Within DFT (PBEsol), Mg2PCl [No. 187] is found to have a formation energy of -0.9 eV per atom.
a (11-20)-oriented PbSiC2 surface [No. 156] (8.5 Å film) was studied in DFT (PBE), where its surface energy equals 0.9 J/m².
A 2D slab of HfTiSiGeTe8 was studied in DFT (PBE), where its energy of mixing from HfTiGe2Te8 and HfTiSi2Te8 as such sheets equals 1.130 meV/atom.
Within MACE-MPA-0 (machine-learned potential), a (001)-oriented Hf2Ta3 surface [No. 12] (8.7 Å film) is found to have a surface energy of 2.1 J/m².
A neutral P vacancy in pyrite-type PtP2 [Pa-3] (24-atom cell, Pt-rich) was studied in PW91 (remark: doubtful: it includes the strain energy of another functional's geometry), where its formation energy equals 2.2 eV.
Within HSE06 hybrid DFT, the (110) surface of InAlN2 [I-42d] (4.9 Å film) is found to have an ionization potential of 5.7 eV.
Within PBE+D3(BJ), a 2D slab of BiVSe4 [No. 10] (1 layer) (remark: doubtful: the cell's symmetry or starting geometry may have kept it from a lower structure) is found to have a density of states within about 0.2 eV of the Fermi level of 0.479 states/eV per atom, a spin polarisation near the Fermi level of 47.81 % and a largest spin moment on one atom of 0.790 μB.
A neutral native selenium interstitial in t-Se (27-atom cell) was studied in r2SCAN+D3(BJ), where its largest shift of a host atom equals 0.976 Å.
Pt2S2SeTe [No. 6] was studied in vdW-DF-C09, where its density of states within about 0.4 eV of the Fermi level equals 0.258 states/eV per atom.
Within rev-vdW-DF2, a sheet of BN [P-6m2] (4 layers) is found to have a cleavage energy of 0.4 J/m².
Within DFT (PBEsol), a (10-10)-oriented Mg2ZnO3 surface [No. 164] (5.2 Å film) is found to have an ionization potential of 5.6 eV.
Within MACE-MPA-0 (machine-learned potential), the (110) face of beta-brass (CuZn) (6.2 Å film) is found to have a surface energy of 1.0 J/m².
Within PBE+D3(BJ), a 2D slab of Li2ReCl6 [No. 148] (1 layer) is found to have a cleavage energy of 0.2 J/m².
A neutral gallium antisite on the phosphorus site (next to 3 Al and 1 Ga) in GaAlNP [No. 156] (under +0.8% of biaxial strain in the (0001) plane, 32-atom cell, from the pure elements) was studied in r2SCAN meta-GGA (remark: doubtful), where its formation energy equals 2.8 eV.
Within DFT-LDA, a neutral silicon-site vacancy (site 1 of 2) in GeSi5N8 [No. 82] (28-atom cell) is found to have a net spin moment of the cell of 4 μB and a largest spin moment on one atom of 0.744 μB.
Within DFT (PBE), the (10-11) surface of rhombohedral Bi [R-3m] (11.3 Å film) is found to have a mean distance to the nearest neighbour of 3.125 Å, a distance between the film's outermost nuclei of 9.434 Å and a shortest distance between two atoms of 3.123 Å.